First-principles data

r²SCAN run on In2ZnZrN4 in #6 finished: mean bond length between the Zr site and its 4 nearest neighbours = 2.088 Å